First-principles data

- TiHf2C2N [I4mm, tetragonal]: GGA-PBEsol lattice parameter a 3.165 Å, unit cell dimension c 13.48 Å, density 10.89 g cm⁻³, mean nearest-neighbour (NN) spacing 2.209 Å, shortest N nearest-neighbour distance 2.220 Å, longest N–neighbour distance in the first coordination sphere 2.328 Å
- HfTi5N6 [C2/m, monoclinic], ε_[100] = +1.6%, uniaxial: GGA-PBEsol electronic density of states near the Fermi level (within about 0.4 eV) 0.401 states/eV per atom, elastic strain energy 3.308 meV atom⁻¹, σ_uniaxial (tensile > 0) 7.080 GPa